Compound, Case, Method, Volume [Å³ per atom]
zinc-blende SnSi, -1.5% biaxial strain in the (111) plane, GFN1-xTB (tight binding), 27.0